Simulation summary

Q: What does PET-MAD-S 1.6 (machine-learned potential) give for YInSc$_4$N$_6$ in No. 65?
A: The ΔH$_f$ is -1.76 eV per atom.